compound & space group & case & theory & remark & ⁵⁹Co nuclear quadrupole coupling constant [MHz] \\
\hline
HfZrO4 & Pc & Co on Hf's site, polar orthorhombic phase, Hf and Zr in alternate (001) planes, charge -3, spin 1, about C1 symmetry, nucleus: Co with 3 O at 2.02 to 2.09 Å, part of the defect and with the most spin & DD-PBE0 on HSE06 geometries & not checked against measurements & 42.5 \\
cubic boron nitride & - & Co-for-B substitution (Co$_{B}$), charge -1, spin 3/2, about Td symmetry, nucleus: Co with 4 N at 1.82 Å, part of the defect and with the most spin & hybrid DFT (HSE06) & not checked against measurements & 0.00 \\